Simulation summary

Q: What does r2SCAN on HSE06 geometries give for a complex of a H interstitial defect and a C substitutional on Si in α-quartz silica (P3$_{2}$21) (charge 0, spin 1/2, about C1 symmetry, nucleus: O with 1 C at 1.37 Å and 1 Si at 1.65 Å, 1.37 Å from the atom with the most spin) (remark: this charge is never the stable one)?
A: The quadrupole coupling eQVzz/h of ¹⁷O is -9.09 MHz and the net spin on the atom (in its Voronoi cell) is 0.084 electrons.

Q: What does optB88-vdW//rev-vdW-DF2 give for the decomposition of surface-bound Zn(C$_{2}$H$_{5}$)F to surface-bound Zn(C$_{2}$H$_{5}$) and fluorine adatom on W(110) (remark: the same calculation in rev-vdW-DF2 missed its lab check; no saddle, as the path falls straight to the products; the top lies below the separated reactants or products)?
A: The energy of the proposed path's top relative to the gas-phase reactant is -2.16 eV.

Task: estimate the rev-vdW-DF2 result for the decomposition of surface-bound CH$_{2}$NH$_{2}$ to surface-bound CHNH$_{2}$ and hydrogen adatom on Rh(111) (remark: not checked against measurements).
Answer: reaction energy (each species adsorbed separately) -0.10 eV

Q: What does r²SCAN give for an O atom (neighbours Ga at 1.84 Å (which has 3 O), Ga at 1.89 Å (4 O), Ga at 1.99 Å (5 O); 2.83 Å from the defect) at an O vacancy (charge +1; the missing O was bonded to 3 Ga; nearest metals Ga at 1.8 Å, Ga at 1.8 Å, Ga at 2.0 Å, Ga at 3.3 Å and Ga at 3.5 Å) in non-crystalline In-Ga oxide of metal composition In:Ga = 1:5 (remark: not checked against measurements; a learned potential made the glass; this form is never the stable one in HSE06)?
A: The isotropic ¹⁷O hyperfine coupling is -55.2 MHz, the principal ¹⁷O hyperfine value (smallest in size) is -44.8 MHz, the principal ¹⁷O hyperfine value (middle in size) is -45.7 MHz and the principal ¹⁷O hyperfine value (largest in size) is -75.0 MHz.

Task: estimate the HSE06-D3(BJ)//r2SCAN+rVV10 result for the reaction Hf* + 4 F* + PMe3(g) → Hf vacancy + HfF4(PMe3)(g) at a top Hf atom (originally bonded to 6 F) on HfF$_{4}$ in the amorphous phase (periodic surface cell, 1.39 nm² in area) (remark: not checked against measurements; one site of one small amorphous model).
Answer: overall reaction energy per atom removed 1.75 eV

Q: What does r2SCAN-D4/SMD//B3LYP-D4 give for the aqueous oxidation of the Ge-Si bond of Ge(OSiH3)2(SiH3)-SiH3 (a cluster model of SiGe under its native oxide) by H2O2 (3 further explicit waters, etchant at 1 mol/L, multistep oxidation) (remark: this method missed its lab check; the change with temperature is unreliable; ωB97M-V's barriers for Ge and SiGe are far above those from measured etch rates)?
A: The log10 of the Eyring rate per bond in s⁻¹ (80 °C, 1 mol/L of etchant) is 0.0.

Task: estimate the ωB97X-D3(BJ) result for the transition state of the gas-phase abstraction Ru(PhEt)(chd) + CH3 → Ru(cyclo[CH2CHCHCHCHCH])(PhEt) + CH4 (doublet path; PhEt: ethylbenzene, chd: 1,3-cyclohexadiene).
Answer: C-H distance (breaking bond) 1.27 Å, C-H Mayer bond order (breaking bond) 0.56, C-H distance (forming bond) 1.43 Å and C-H Mayer bond order (forming bond) 0.48

Task: estimate the B3LYP-D4/C-PCM with no outer waters result for the aqueous [Cu(HSO$_{4}$)(H$_{2}$O)$_{5}$]⁺ ion (octahedral, doublet, ligand bound by 1 sulfuryl O, protonated at sulfuryl O; ligand, in any protonation state: sulfate).
Answer: O-H bond length of the most positive H 0.973 Å, zero-point energy 399.5 kJ/mol and coordination number of Cu 6

Q: What does r2SCAN+rVV10//rev-vdW-DF2 give for the reaction Ni(Cp)* → Ni* + (Cp)* on Ni-terminated δ-Ni2Si(100) (axes b < a < c) (remark: the same calculation in rev-vdW-DF2 missed its lab check; the saddle has no imaginary mode on a rigid slab)?
A: The activation barrier from the adsorbed reactant is 0.65 eV.

Q: What does r2SCAN-D4//ωB97X-D3(BJ) give for the gas-phase dissociative electron attachment e⁻ + GaMe3(OMe2) → GaMe2(OMe2) + CH3⁻ (remark: not checked against measurements)?
A: The thermochemical threshold energy at 0 K is 3.19 eV.

Q: What does rev-vdW-DF2 give for the reaction acac* → CH3C(O)CHC(CH2)O* + H* on Mo(321) (acac: acetylacetonate) (remark: not checked against measurements)?
A: The reaction energy (each species adsorbed separately) is -0.64 eV.

Q: What does PBEsol give for Ga$_{0.75}$Sc$_{0.25}$N (wurtzite), La content 2.08% of cation sites (cell and ions relaxed to zero stress, single Ga$_{35}$Sc$_{12}$LaN$_{48}$ SQS cell) (remark: the same calculation in r2SCAN+rVV10 missed its lab check)?
A: The optical permittivity perpendicular to c is 6.28 and the optical permittivity along c is 6.45.